Simulation summary

[r2SCAN+rVV10 with HSE06 band edges] Pm-3m BaSnO3 (110)/Pn-3m Cu2O (110) heterojunction: valence offset (film less substrate) = -2.03 eV, conduction offset (film less substrate) = -1.39 eV
[r2SCAN+rVV10 with HSE06 band edges] R-3m SrNiF6(10-10) on Fm-3m Rb2O(100): valence offset (film less substrate) = -2.88 eV, conduction offset (film less substrate) = -1.79 eV
[r2SCAN+rVV10 with HSE06 band edges] Fm-3m KCl (110)/R-3c In5Cl9 (01-12) heterojunction: valence offset (film less substrate) = -0.384 eV, conduction offset (film less substrate) = 2.53 eV
[r2SCAN+rVV10 with HSE06 band edges] P3121 Te (10-10)/Cmcm BaZnOS (110) heterojunction: valence offset (film less substrate) = 0.613 eV, conduction offset (film less substrate) = -2.35 eV
[r2SCAN+rVV10 with HSE06 band edges] I-42d CuInS2(110) on F-43m TbNiSb(110) (remark: 4f levels left out): valence offset (film less substrate) = -0.745 eV, conduction offset (film less substrate) = -0.00444 eV
[r2SCAN+rVV10 with HSE06 band edges] C2/c Bi2Ti4O11 (201)/Fm-3m PbS (110) heterojunction: valence offset (film less substrate) = -2.87 eV, conduction offset (film less substrate) = 0.243 eV
[r2SCAN+rVV10 with HSE06 band edges] R-3m CuCrO2 (1-102)/I4/mmm BaO2 (001) heterojunction: valence offset (film less substrate) = 0.863 eV, conduction offset (film less substrate) = 0.267 eV
[r2SCAN+rVV10 with HSE06 band edges] P63/mmc BN (0001)/P-3m1 SrMg2Sb2 (0001) heterojunction: valence offset (film less substrate) = -3.72 eV, conduction offset (film less substrate) = 0.506 eV
[r2SCAN+rVV10 with HSE06 band edges] Fd-3m MgAl2O4 (110)/R-3m RbLaO2 (10-14) heterojunction: valence offset (film less substrate) = -1.40 eV, conduction offset (film less substrate) = 1.12 eV
[r2SCAN+rVV10 with HSE06 band edges] Cmc21 BaMgF4 (010)/F-43m GaAs (110) heterojunction: valence offset (film less substrate) = -6.15 eV, conduction offset (film less substrate) = 2.01 eV
[r2SCAN+rVV10 with HSE06 band edges] Fm-3m CdF2 (110)/Fm-3m CaF2 (110) heterojunction, coincidence cell 2: valence offset (film less substrate) = 0.300 eV, conduction offset (film less substrate) = -3.97 eV [expt.: the interface of CaF2 with CdF2: conduction band offset 2.9 eV (CaF2's edge is the higher, film, on Si(111), XPS)]
[r2SCAN+rVV10 with HSE06 band edges] F-43m CdSe (100)/Amm2 BaTiO3 (100) heterojunction: valence offset (film less substrate) = 2.34 eV, conduction offset (film less substrate) = 0.215 eV